First-principles data

formula, space group, system, method, remark, result
Cu2SnCl6, R3, "O_Cl (site 2 of 2), on 1 of 24 sublattice sites", optPBE-vdW, -, ΔE_sub 0.65 eV
Y3SeS2, P-3m1, -, MS-B86bl, -, electronic density of states near the Fermi level (within about 0.4 eV) 0.469 states/eV per atom
α-MnO2, -, "(110) surface, 6.9 Å thick", DFT-r2SCAN, not the ground state, magnetization M 1.00 μB/atom
Sc5Sb3S, P6_3/mcm, "In_Sc (8-fold site), 10% In substitution", DFT-PBEsol, -, electronic density of states near the Fermi level (within about 0.4 eV) 0.688 states/eV per atom
Ba2NiP, R3m, "(11-20) surface, 8.2 Å film", DFT-PBEsol, -, electron work function 2.31 eV
Cd2Zn3S3Se2, Imm2, "(100) surface, 6.0 Å film", DFT-PBEsol, -, calculated energy gap 1.72 eV
Mg3Ga, R-3m, "Si_Ga (site 1 of 2), on 1 of 8 sublattice sites", DFT-r2SCAN, -, electronic density of states near the Fermi level (within about 0.4 eV) 0.353 states/eV per atom
Ru2RhPt, P4mm, "(110) surface, 5.7 Å thick", DFT-r2SCAN, -, mean nearest-neighbour (NN) spacing 2.602 Å; distance between the top and bottom atomic planes of the slab 3.783 Å; shortest interatomic distance d_min 2.523 Å
Rb2PdP2, Cmcm, -, DFT-HSE06, -, calculated lowest direct band-gap energy E_dir 2.094 eV
YIn3Ir4O14, R-3m, -, DFT-PBEsol, -, magnetization M 0.03 μB/atom
CrCoP, Pnma, -, PBEsol+DMFT, -, calculated energy gap 0.00 eV
Pt2Pd8MgInGe2, I4/mmm, -, PET-OMat-S (machine-learned potential), -, VRH shear modulus G 48.27 GPa; E_VRH 130.2 GPa; highest Γ-point phonon frequency of the simulation cell 249.2 1/cm; excess enthalpy over a mechanical mixture of P4/mmm PtPd4InGe and P4/mmm PtPd4MgGe -1.599 meV per atom; Poisson's ratio (Hill) 0.348; longitudinal sound velocity vl (polycrystalline) 4.338 km s⁻¹